surface reaction HCOOH_ads → CHOH_ads + O_ads on Rh(111) with 6.0 × 10¹⁴ cm⁻² of preadsorbed Cl, supercell area of 1.01 nm² by harmonic transition-state theory on rev-vdW-DF2 (remark: this method missed its lab check on clean surfaces' barriers) -> log10 of the rate constant of the forward reaction in s⁻¹ at 200 °C -4.3, log10 of the rate constant of the forward reaction in s⁻¹ at 300 °C -1.4, log10 of the rate constant of the forward reaction in s⁻¹ at 400 °C 0.5, log10 of the reverse rate constant in s⁻¹ at 300 °C, per site at unit coverages 5.9, common logarithm of the reaction probability per surface collision from the gas phase at 300 °C, layer blocking not included -12.6
the reaction SiH3I* → SiH3* + I* on Si-terminated C54-TiSi2(111) precovered with 15.4 Si per nm², 1.36 nm² cell by harmonic transition-state theory on RPBE//rev-vdW-DF2 (remark: the surface itself rearranges; the layer is metastable; the reactant is unbound in this method, so this means little) -> log10 of the rate constant of the forward reaction in s⁻¹ at 200 °C 7.6, log10 of the rate constant of the forward reaction in s⁻¹ at 300 °C 8.4, log10 of the rate constant of the forward reaction in s⁻¹ at 400 °C 8.9
reaction of adsorbed N,N'-dimethylacetamidinate with adsorbed HCOOH to give adsorbed N,N'-dimethylacetamidine and adsorbed HCOO on Ru(0001), HMe-amd: N,N'-dimethylacetamidine, Me-amd: N,N'-dimethylacetamidinate by harmonic transition-state theory on optB88-vdW//rev-vdW-DF2 (remark: the same calculation in rev-vdW-DF2 missed its lab check on barriers) -> log10 of the forward reaction rate per site in s⁻¹ at unit coverages and 200 °C 9.6, log10 of the forward reaction rate per site in s⁻¹ at unit coverages and 300 °C 9.9, log10 of the forward reaction rate per site in s⁻¹ at unit coverages and 400 °C 10.1, log10 of the reverse rate constant in s⁻¹ at 300 °C, per site at unit coverages 5.9
step NH3* + F* → NH2* + HF* on TaSi2(10-12) with Si termination by harmonic transition-state theory on r2SCAN+rVV10//rev-vdW-DF2 (remark: the same calculation in rev-vdW-DF2 missed its lab check on barriers; the saddle is mainly another motion than the bond's breaking) -> log10 of the forward reaction rate per site in s⁻¹ at unit coverages and 200 °C -0.6, log10 of the forward reaction rate per site in s⁻¹ at unit coverages and 300 °C 1.8, log10 of the forward reaction rate per site in s⁻¹ at unit coverages and 400 °C 3.4, log10 of the reverse rate constant in s⁻¹ at 300 °C, per site at unit coverages 5.7
the reaction cyclo[C(CC)CHCHCHCH]* → CHCHCHCHCCC* on Mo(110) by harmonic transition-state theory on RPBE//rev-vdW-DF2 -> log10 of the rate constant of the forward reaction in s⁻¹ at 200 °C 3.6, log10 of the rate constant of the forward reaction in s⁻¹ at 300 °C 5.3, log10 of the rate constant of the forward reaction in s⁻¹ at 400 °C 6.5, log10 of the reverse rate coefficient in s⁻¹ at 300 °C 3.7
AlH(CH3)2* → AlH(CH3)* + CH3* on the Al/Ni-terminated NiAl(110) surface with 12.8 preadsorbed Al atoms/nm², supercell area of 0.94 nm² by harmonic transition-state theory on r2SCAN+rVV10//rev-vdW-DF2 (remark: the same calculation in rev-vdW-DF2 missed its lab check on clean surfaces' barriers; the surface itself rearranges) -> log10 of the rate constant of the forward reaction in s⁻¹ at 200 °C 9.4, log10 of the rate constant of the forward reaction in s⁻¹ at 300 °C 10.0, log10 of the rate constant of the forward reaction in s⁻¹ at 400 °C 10.4, log₁₀ of the surface reaction probability per collision from the gas phase at 300 °C 0.0
reaction acac* → CH3C(CH)O* + CH3CO* on Ir(111), acac: acetylacetonate by harmonic transition-state theory on r2SCAN+rVV10//rev-vdW-DF2 (remark: the same calculation in rev-vdW-DF2 missed its lab check on barriers) -> log10 of the rate constant of the forward reaction in s⁻¹ at 200 °C 9.0, log10 of the rate constant of the forward reaction in s⁻¹ at 300 °C 9.7, log10 of the rate constant of the forward reaction in s⁻¹ at 400 °C 10.2, log10 of the reverse rate constant in s⁻¹ at 300 °C, per site at unit coverages 1.2
breakdown of CHCHCHCHCCHCHCH already adsorbed on Al-terminated θ-CuAl2(001) into co-products CHCHCHCHC* and CHCHCH* by harmonic transition-state theory on rev-vdW-DF2 (remark: this method missed its lab check on barriers; the surface itself rearranges) -> log10 of the rate constant of the forward reaction in s⁻¹ at 200 °C 0.9, log10 of the rate constant of the forward reaction in s⁻¹ at 300 °C 2.9, log10 of the rate constant of the forward reaction in s⁻¹ at 400 °C 4.4, log10 of the reverse rate constant in s⁻¹ at 300 °C, per site at unit coverages 1.8
reaction Al(C2H5)3F* → Al(C2H5)2F* + C2H5* on Al-terminated γ-TiAl(110) by harmonic transition-state theory on r2SCAN+rVV10//rev-vdW-DF2 (remark: the same calculation in rev-vdW-DF2 missed its lab check on barriers; the slab's lower magnetic state isn't used) -> log10 of the rate constant of the forward reaction in s⁻¹ at 200 °C 4.4, log10 of the rate constant of the forward reaction in s⁻¹ at 300 °C 5.7, log10 of the rate constant of the forward reaction in s⁻¹ at 400 °C 6.6, log10 of the reverse rate constant in s⁻¹ at 300 °C, per site at unit coverages 2.7
the reaction Sc(CH3CH(CH2)CH3)Cp2* → Sc(CH3C(CH2)CH3)Cp2* + H* on Al/Sc-terminated Al3Sc(111) by harmonic transition-state theory on RPBE//rev-vdW-DF2 (remark: a pose with a barely broken bond is lower) -> log10 of the rate constant of the forward reaction in s⁻¹ at 200 °C 11.0, log10 of the rate constant of the forward reaction in s⁻¹ at 300 °C 11.5, log10 of the rate constant of the forward reaction in s⁻¹ at 400 °C 11.9
Ti(N(CH3)2)2Cl2* + AlH2* → Ti(N(CH3)2)2Cl* + AlH2Cl* on the Al-terminated Al3Ti(110) surface by harmonic transition-state theory on RPBE//rev-vdW-DF2 -> log10 of the forward reaction rate per site in s⁻¹ at unit coverages and 200 °C 7.8, log10 of the forward reaction rate per site in s⁻¹ at unit coverages and 300 °C 8.7, log10 of the forward reaction rate per site in s⁻¹ at unit coverages and 400 °C 9.4, log10 of the reverse rate constant in s⁻¹ at 300 °C, per site at unit coverages 3.0
surface reaction Pt(CH2)_ad → Pt_ad + CH2_ad on PtSi(011) (Si-terminated, b < a < c axis convention) by harmonic transition-state theory on rev-vdW-DF2 (remark: this method missed its lab check on barriers; the saddle has no imaginary mode on a rigid slab) -> log10 of the rate constant of the forward reaction in s⁻¹ at 200 °C 7.0, log10 of the rate constant of the forward reaction in s⁻¹ at 300 °C 7.9, log10 of the rate constant of the forward reaction in s⁻¹ at 400 °C 8.6, log10 of the reverse rate constant in s⁻¹ at 300 °C, per site at unit coverages 10.8
reaction Co(Me-amd)2* → Co(CH3NC(CH3)NCH2)(Me-amd)* + H* on Al/Co-terminated CoAl(110), Me-amd: N,N'-dimethylacetamidinate by harmonic transition-state theory on RPBE//rev-vdW-DF2 -> log10 of the rate constant of the forward reaction in s⁻¹ at 200 °C 7.0, log10 of the rate constant of the forward reaction in s⁻¹ at 300 °C 8.0, log10 of the rate constant of the forward reaction in s⁻¹ at 400 °C 8.7, log10 of the reverse rate constant in s⁻¹ at 300 °C, per site at unit coverages 0.1, log₁₀ of the surface reaction probability per collision from the gas phase at 300 °C -11.1
the reaction CNH2* → CNH* + H* on N-terminated ε-TaN(10-11) by harmonic transition-state theory on rev-vdW-DF2 (remark: this method missed its lab check on barriers) -> log10 of the rate constant of the forward reaction in s⁻¹ at 200 °C 2.9, log10 of the rate constant of the forward reaction in s⁻¹ at 300 °C 4.6, log10 of the rate constant of the forward reaction in s⁻¹ at 400 °C 5.9, log10 of the reverse rate constant in s⁻¹ at 300 °C, per site at unit coverages -3.4
dissociation of adsorbed cyclo[CCCH2CHCHCCHCH] into cyclo[CCCH2CHCCCHCH]* and H* on Al/Ir-terminated IrAl(110) by harmonic transition-state theory on RPBE//rev-vdW-DF2 -> log10 of the rate constant of the forward reaction in s⁻¹ at 200 °C 2.8, log10 of the rate constant of the forward reaction in s⁻¹ at 300 °C 4.7, log10 of the rate constant of the forward reaction in s⁻¹ at 400 °C 6.0, log10 of the reverse rate constant in s⁻¹ at 300 °C, per site at unit coverages 1.9
the reaction Ta(CH3CH(CH2)CH3)(CH3)3Cl* → Ta(CH3C(CH2)CH3)(CH3)3Cl* + H* on Al-terminated Al3Ta(110) by harmonic transition-state theory on RPBE//rev-vdW-DF2 (remark: further bonds break past the saddle) -> log10 of the rate constant of the forward reaction in s⁻¹ at 200 °C 2.1, log10 of the rate constant of the forward reaction in s⁻¹ at 300 °C 4.1, log10 of the rate constant of the forward reaction in s⁻¹ at 400 °C 5.4, log10 of the reverse rate constant in s⁻¹ at 300 °C, per site at unit coverages 9.5
surface reaction CHOH_ads → CH_ads + OH_ads on Mo3Si(110), Si termination by harmonic transition-state theory on optB88-vdW//rev-vdW-DF2 (remark: the same calculation in rev-vdW-DF2 missed its lab check on barriers) -> log10 of the rate constant of the forward reaction in s⁻¹ at 200 °C 9.8, log10 of the rate constant of the forward reaction in s⁻¹ at 300 °C 10.5, log10 of the rate constant of the forward reaction in s⁻¹ at 400 °C 10.9, log10 of the reverse rate constant in s⁻¹ at 300 °C, per site at unit coverages -0.1
reaction Hf(N(CH3)2)2(NH3)* → Hf(N(CH3)2)2(NH2)* + H* on Hf/N-terminated HfN(100) by harmonic transition-state theory on r2SCAN+rVV10//rev-vdW-DF2 (remark: the same calculation in rev-vdW-DF2 missed its lab check on barriers; the program warned about an electronic state; the barrier may be too low, as DFT didn't follow the whole path) -> log10 of the rate constant of the forward reaction in s⁻¹ at 200 °C 8.2, log10 of the rate constant of the forward reaction in s⁻¹ at 300 °C 8.8, log10 of the rate constant of the forward reaction in s⁻¹ at 400 °C 9.3, log10 of the reverse rate constant in s⁻¹ at 300 °C, per site at unit coverages -0.7
the reaction Mo(CO)5* → Mo(CO)4* + CO* on Si-terminated hexagonal MoSi2(10-11) by harmonic transition-state theory on r2SCAN+rVV10//rev-vdW-DF2 (remark: the same calculation in rev-vdW-DF2 missed its lab check on barriers; the surface itself rearranges) -> log10 of the rate constant of the forward reaction in s⁻¹ at 200 °C 8.5, log10 of the rate constant of the forward reaction in s⁻¹ at 300 °C 9.3, log10 of the rate constant of the forward reaction in s⁻¹ at 400 °C 9.9
CH3NCH* → CH2NCH* + H* step on ruthenium/silicon-terminated CsCl-type RuSi(110) by harmonic transition-state theory on optB88-vdW//rev-vdW-DF2 (remark: the same calculation in rev-vdW-DF2 missed its lab check on barriers) -> log10 of the rate constant of the forward reaction in s⁻¹ at 200 °C -1.2, log10 of the rate constant of the forward reaction in s⁻¹ at 300 °C 1.1, log10 of the rate constant of the forward reaction in s⁻¹ at 400 °C 2.6, log10 of the reverse rate constant in s⁻¹ at 300 °C, per site at unit coverages 6.7
CH3C(CH3)NC* → CH3C(CH2)NC* + H* on Ni/Si-terminated NiSi(111) by harmonic transition-state theory on r2SCAN+rVV10//rev-vdW-DF2 (remark: the same calculation in rev-vdW-DF2 missed its lab check on barriers) -> log10 of the rate constant of the forward reaction in s⁻¹ at 200 °C -2.6, log10 of the rate constant of the forward reaction in s⁻¹ at 300 °C 0.0, log10 of the rate constant of the forward reaction in s⁻¹ at 400 °C 1.9
dissociation of adsorbed Si2Cl6 into adsorbed SiCl2SiCl3 and an adsorbed Cl atom on Ni-terminated δ-Ni2Si(100) (axes b < a < c) by harmonic transition-state theory on optB88-vdW//rev-vdW-DF2 (remark: the same calculation in rev-vdW-DF2 missed its lab check on barriers; the saddle is mainly another motion than the bond's breaking) -> log10 of the rate constant of the forward reaction in s⁻¹ at 200 °C 9.1, log10 of the rate constant of the forward reaction in s⁻¹ at 300 °C 9.6, log10 of the rate constant of the forward reaction in s⁻¹ at 400 °C 10.0, log₁₀ of the surface reaction probability per collision from the gas phase at 300 °C 0.0
elementary step CH3C(O)N* + * → CH2C(O)N* + H* on Cu(111) by harmonic transition-state theory on r2SCAN+rVV10//rev-vdW-DF2 (remark: the same calculation in rev-vdW-DF2 missed its lab check on barriers) -> log10 of the rate constant of the forward reaction in s⁻¹ at 200 °C -5.3, log10 of the rate constant of the forward reaction in s⁻¹ at 300 °C -2.3, log10 of the rate constant of the forward reaction in s⁻¹ at 400 °C -0.2, log10 of the reverse rate constant in s⁻¹ at 300 °C, per site at unit coverages 7.1
conversion of adsorbed W(CH3)2 and adsorbed hydrogen into adsorbed W(CH3) and adsorbed CH4 on W(110) by harmonic transition-state theory on r2SCAN+rVV10//rev-vdW-DF2 (remark: the same calculation in rev-vdW-DF2 missed its lab check on barriers) -> log10 of the forward reaction rate per site in s⁻¹ at unit coverages and 200 °C -8.4, log10 of the forward reaction rate per site in s⁻¹ at unit coverages and 300 °C -4.2, log10 of the forward reaction rate per site in s⁻¹ at unit coverages and 400 °C -1.2, log10 of the reverse rate constant in s⁻¹ at 300 °C, per site at unit coverages 4.0
cyclo[CH(SiCl)CHCHCHCH]* ⟶ cyclo[CH(Si)CHCHCHCH]* + Cl* on CoSi2(111) with Si termination by harmonic transition-state theory on r2SCAN+rVV10//rev-vdW-DF2 (remark: the same calculation in rev-vdW-DF2 missed its lab check on barriers) -> log10 of the rate constant of the forward reaction in s⁻¹ at 200 °C 5.4, log10 of the rate constant of the forward reaction in s⁻¹ at 300 °C 7.1, log10 of the rate constant of the forward reaction in s⁻¹ at 400 °C 8.3, log10 of the reverse rate constant in s⁻¹ at 300 °C, per site at unit coverages 4.4
the reaction WCl5* → WCl4* + Cl* on Si-terminated tetragonal WSi2(112) by harmonic transition-state theory on optB88-vdW//rev-vdW-DF2 (remark: the same calculation in rev-vdW-DF2 missed its lab check on barriers; a reactant or product has no intact minimum; further bonds break past the saddle) -> log10 of the rate constant of the forward reaction in s⁻¹ at 200 °C 12.0, log10 of the rate constant of the forward reaction in s⁻¹ at 300 °C 12.2, log10 of the rate constant of the forward reaction in s⁻¹ at 400 °C 12.3, log₁₀ of the surface reaction probability per collision from the gas phase at 300 °C 0.0